Computed values

[r2SCAN meta-GGA] a-In-Zn-O (cation ratio In:Zn = 1:5), In atom (bonded to 5 O; 3.64 Å from the defect) at an O vacancy (charge 0; the missing O was bonded to 1 In and 3 Zn; nearest metals Zn at 1.7 Å, Zn at 1.7 Å, Zn at 1.7 Å, In at 2.5 Å and In at 3.4 Å) (remark: such values missed their lab check, which had only other elements; a learned potential made the glass): ¹¹⁵In quadrupole coupling C_Q (eQV_zz/h) = -293 MHz, electric-field-gradient (EFG) asymmetry η = 0.19
[r2SCAN meta-GGA] amorphous multicomponent oxide with In, Ga and Zn cations in a mole ratio of 3:1:2, In atom (bonded to 6 O; 3.82 Å from the defect) at an O vacancy (charge 0; the missing O was bonded to 1 In and 2 Zn; nearest metals Zn at 1.7 Å, Zn at 1.8 Å, In at 1.8 Å, In at 3.2 Å and Ga at 3.5 Å) (remark: such values missed their lab check, which had only other elements; a learned potential made the glass): ¹¹⁵In quadrupole coupling C_Q (eQV_zz/h) = -248 MHz, electric-field-gradient (EFG) asymmetry η = 0.42
[r2SCAN meta-GGA] a-In-Ga-O (cation ratio In:Ga = 1:1), In atom (bonded to 5 O; to 4 O without the defect; 3.93 Å from the defect) at interstitial H (charge -1; as H on metal; nearest metals In at 1.8 Å, In at 2.0 Å, Ga at 3.1 Å, Ga at 3.5 Å and Ga at 3.7 Å) (remark: such values missed their lab check, which had only other elements; a learned potential made the glass; usually not the lowest form at this charge): ¹¹⁵In quadrupole coupling C_Q (eQV_zz/h) = -229 MHz, electric-field-gradient (EFG) asymmetry η = 0.86
[r2SCAN meta-GGA] amorphous multicomponent oxide with In, Ga and Zn cations in a mole ratio of 2:1:3, In atom (with a share of the trapped electrons; neighbours O at 2.11, 2.19, 2.26 and 2.57 Å; nearest metal Zn at 2.57 Å; 1.8 Å from the defect) at an O vacancy holding one H (charge -1; as H on metal; the missing O was bonded to 1 In and 2 Zn; nearest metals Zn at 1.2 Å, In at 1.8 Å, Zn at 2.0 Å, Zn at 3.2 Å and Zn at 3.3 Å) (remark: such values missed their lab check, which had only other elements; a learned potential made the glass; it may ionize in a larger cell; metals trap two of the electrons, and in HSE06 such forms are almost never as stable as charge +1): ¹¹⁵In quadrupole coupling C_Q (eQV_zz/h) = 431 MHz, electric-field-gradient (EFG) asymmetry η = 0.78
[r2SCAN meta-GGA] amorphous In-Zn oxide (In:Zn = 2:1), In atom (bonded to 5 O; to 6 O without the defect; 3.00 Å from the defect) at an O vacancy with one H 2.8 Å away (charge -1; as H on metal; the missing O was bonded to 3 In; the metals nearest to the vacant site are In at 1.4 Å, Zn at 2.0 Å, Zn at 2.4 Å, In at 2.5 Å and Zn at 3.2 Å) (remark: such values missed their lab check, which had only other elements; a learned potential made the glass; the structure isn't a minimum in HSE06; it may ionize in a larger cell; metals trap two of the electrons, and in HSE06 such forms are almost never as stable as charge +1): ¹¹⁵In quadrupole coupling C_Q (eQV_zz/h) = 212 MHz, electric-field-gradient (EFG) asymmetry η = 0.22
[HSE06 on r2SCAN geometries] a-In-Zn-O (cation ratio In:Zn = 1:1), In atom (bonded to 5 O at 2.05 to 2.27 Å), quenched, defect-free, sample ID 6 (remark: such values missed their lab check, which had only other elements; a learned potential made the glass): ¹¹⁵In quadrupole coupling C_Q (eQV_zz/h) = -323 MHz
[LAK on r2SCAN geometries] amorphous multicomponent oxide with In, Ga and Zn cations in a mole ratio of 2:1:2, In atom (bonded to 5 O; 3.75 Å from the defect) at an O vacancy with one H 2.3 Å away (charge -1; as H on metal; the missing O was bonded to 2 In and 1 Zn; the metals nearest to the vacant site are In at 1.6 Å, In at 1.8 Å, Zn at 2.3 Å, Zn at 2.8 Å and Zn at 3.3 Å) (remark: such values missed their lab check, which had only other elements; a learned potential made the glass; metals trap two of the electrons, and in HSE06 such forms are almost never as stable as charge +1): ¹¹⁵In quadrupole coupling C_Q (eQV_zz/h) = 164 MHz
[LAK on r2SCAN geometries] amorphous multicomponent oxide with In, Ga and Zn cations in a mole ratio of 2:3:1, In atom (bonded to 6 O; 2.98 Å from the defect) at interstitial H (charge +1; as a hydroxyl; nearest metals Zn at 2.3 Å, Zn at 2.4 Å, Ga at 2.4 Å, Ga at 2.5 Å and In at 3.0 Å) (remark: such values missed their lab check, which had only other elements; a learned potential made the glass): ¹¹⁵In quadrupole coupling C_Q (eQV_zz/h) = 218 MHz
[r2SCAN meta-GGA] amorphous multicomponent oxide with In, Ga and Zn cations in a mole ratio of 3:2:1, In atom (bonded to 5 O; 3.55 Å from the defect) at an O vacancy (charge +2; the missing O was bonded to 1 In and 2 Ga; nearest metals Ga at 1.7 Å, In at 2.3 Å, Ga at 2.9 Å, Ga at 3.0 Å and In at 3.5 Å) (remark: such values missed their lab check, which had only other elements; a learned potential made the glass): ¹¹⁵In quadrupole coupling C_Q (eQV_zz/h) = -299 MHz, electric-field-gradient (EFG) asymmetry η = 0.18
[r2SCAN meta-GGA] amorphous In-Zn oxide (In:Zn = 5:1), In atom (bonded to 6 O at 2.06 to 2.61 Å), defect-free, quenched sample 4 (remark: such values missed their lab check, which had only other elements; a learned potential made the glass): ¹¹⁵In quadrupole coupling C_Q (eQV_zz/h) = 149 MHz, electric-field-gradient (EFG) asymmetry η = 0.82
[HSE06 on r2SCAN geometries] amorphous multicomponent oxide with In, Ga and Zn cations in a mole ratio of 1:1:2, In atom (bonded to 5 O; 3.97 Å from the defect) at an O vacancy holding one H (charge -1; as H on metal; the missing O was bonded to 1 In, 1 Ga and 2 Zn; nearest metals In at 2.0 Å, Zn at 2.0 Å, Zn at 2.1 Å, Ga at 2.2 Å and Zn at 3.4 Å) (remark: such values missed their lab check, which had only other elements; a learned potential made the glass; metals trap two of the electrons, and in HSE06 such forms are almost never as stable as charge +1; the sign means little, as η is near 1): ¹¹⁵In quadrupole coupling C_Q (eQV_zz/h) = 170 MHz
[HSE06 on r2SCAN geometries] a-In-Ga-O (cation ratio In:Ga = 2:1), In atom (bonded to 6 O; 3.87 Å from the defect) at an O vacancy (charge +2; the missing O was bonded to 2 In and 1 Ga; nearest metals Ga at 2.0 Å, In at 2.3 Å, In at 2.6 Å, Ga at 2.9 Å and Ga at 3.7 Å) (remark: such values missed their lab check, which had only other elements; a learned potential made the glass): ¹¹⁵In quadrupole coupling C_Q (eQV_zz/h) = -235 MHz
[HSE06 on r2SCAN geometries] amorphous multicomponent oxide with In, Ga and Zn cations in a mole ratio of 3:1:1, In atom (bonded to 6 O at 2.11 to 2.41 Å), quenched, defect-free, sample ID 6 (remark: such values missed their lab check, which had only other elements; a learned potential made the glass): ¹¹⁵In quadrupole coupling C_Q (eQV_zz/h) = -101 MHz
[r2SCAN meta-GGA] a-In-Zn-O (cation ratio In:Zn = 1:2), In atom (bonded to 5 O at 2.10 to 2.20 Å), quenched, defect-free, sample ID 6 (remark: such values missed their lab check, which had only other elements; a learned potential made the glass; the sign means little, as η is near 1): ¹¹⁵In quadrupole coupling C_Q (eQV_zz/h) = 98 MHz, electric-field-gradient (EFG) asymmetry η = 0.95
[r2SCAN meta-GGA] amorphous In2O3, In atom (with a share of the trapped electrons; neighbours O at 2.12, 2.17 and 2.19 Å; nearest metal In at 3.19 Å; 2.94 Å from the defect) at interstitial H (charge -1; as a hydroxyl; nearest metals In at 2.6 Å, In at 2.7 Å, In at 2.7 Å, In at 2.9 Å and In at 3.5 Å) (remark: such values missed their lab check, which had only other elements; a learned potential made the glass; it may ionize in a larger cell; metals trap two of the electrons, and in HSE06 such forms are almost never as stable as charge +1; includes a lasting rearrangement of the glass): ¹¹⁵In quadrupole coupling C_Q (eQV_zz/h) = 247 MHz, electric-field-gradient (EFG) asymmetry η = 0.23
[r2SCAN meta-GGA] a-In-Ga-O (cation ratio In:Ga = 1:2), In atom (bonded to 6 O; 3.30 Å from the defect) at an O vacancy holding one H (charge +1; as H on metal; the missing O was bonded to 1 In and 3 Ga; nearest metals Ga at 1.9 Å, Ga at 1.9 Å, Ga at 2.2 Å, In at 2.3 Å and Ga at 3.4 Å) (remark: such values missed their lab check, which had only other elements; a learned potential made the glass): ¹¹⁵In quadrupole coupling C_Q (eQV_zz/h) = -137 MHz, electric-field-gradient (EFG) asymmetry η = 0.47